Computed values

formula  symmetry  system  theory  result  observed
orthorhombic GeSiO4  Cmmm  -  r²SCAN  unit-cell edge length a 6.047 angstrom; cell parameter along the b axis 6.112 angstrom; c-axis lattice parameter 2.776 angstrom; calculated density 5.332 g/cm^3; mean nearest-neighbour (NN) spacing 1.804 angstrom; minimum first-shell coordination distance d_min of Si 1.794 angstrom  -
hexagonal zinc silicon nitride  P-6m2  -  PBE  unit-cell edge length a 3.351 angstrom; c-axis lattice parameter 4.257 angstrom; calculated density 4.873 g/cm^3; mean nearest-neighbour (NN) spacing 1.935 angstrom  -
BiSbTe3  R-3m  +1.5% uniaxial strain along [1-100]  PBE+D3(BJ)  unit-cell edge length a 4.375 angstrom; c-axis lattice parameter 59.71 angstrom; calculated density 7.251 g/cm^3; mean nearest-neighbour (NN) spacing 3.073 angstrom; minimum first-shell coordination distance d_min of Sb 3.019 angstrom; d_max from Sb to its first coordination shell 3.168 angstrom  -
LiCr3Mn2O8  R-3m  -  PBE+U  unit-cell edge length a 5.983 angstrom; c-axis lattice parameter 14.77 angstrom  -
CuI  P4/nmm  +1% uniaxial strain along [110]  PBE+D3(BJ)  unit-cell edge length a 4.036 angstrom; c-axis lattice parameter 6.251 angstrom; calculated density 6.214 g/cm^3; mean nearest-neighbour (NN) spacing 2.660 angstrom; minimum first-shell coordination distance d_min of I 2.660 angstrom; d_max from I to its first coordination shell 2.660 angstrom  unstrained CuI (F-43m): density = 5.62 g/cm³ (288 to 298 K)
Ti2TaCo6Al3  Pmm2  +0.5% biaxial strain in the (001) plane  PBEsol  unit-cell edge length a 3.369 angstrom; cell parameter along the b axis 3.920 angstrom; c-axis lattice parameter 11.30 angstrom; calculated density 7.910 g/cm^3; mean nearest-neighbour (NN) spacing 2.469 angstrom; minimum first-shell coordination distance d_min of Ta 2.525 angstrom  -
hexagonal lanthanum nickel zinc silicide La2Ni3Zn3Si3  P-62m  -  PBE  unit-cell edge length a 7.508 angstrom; c-axis lattice parameter 3.939 angstrom  -
orthorhombic W-Mo compound WMo4  Fmmm  -  PBE  unit-cell edge length a 3.167 angstrom; cell parameter along the b axis 4.484 angstrom; c-axis lattice parameter 22.37 angstrom; calculated density 11.87 g/cm^3; mean nearest-neighbour (NN) spacing 2.738 angstrom; minimum first-shell coordination distance d_min of W 2.745 angstrom  -